crystal, system, functional, remark, ε_vert(0→+1) − E_VBM(a-InGaZn4O7) [eV], relaxation energy after the vertical transition from charge 0 to +1 [eV], ΔQ (+1/0) [amu^½ Å]
vacant O site near the boundary between non-crystalline Al2O3 and non-crystalline InGaZn4O7, "layer: amorphous Al2O3, distance from interface 2: 3.9 Å, bonded atoms: 4 Al", HSE06, one site in one model; one charge is only metastable; this method missed its lab check; includes rebonding, 1.83, 1.71, 3.7